formula, case, theory, remark, quadrupole coupling C_Q of ²H [MHz], field-gradient asymmetry η
amorphous In-Zn oxide (In:Zn = 2:1), "H atom (neighbours In at 1.74 Å (which has 4 O); nearest O at 2.68 and 2.69 Å) at an O vacancy with one H 3.7 Å away (charge -1; as H on metal; the missing O was bonded to 1 In and 2 Zn; the metals nearest to the vacant site are Zn at 1.7 Å, In at 1.8 Å, Zn at 1.8 Å, Zn at 3.0 Å and In at 3.4 Å)", DFT-r2SCAN, "such values missed their lab check, which had only other elements; a learned potential made the glass; it may ionize in a larger cell; metals trap two of the electrons, and in HSE06 such forms are almost never as stable as charge +1", 0.060, 0.14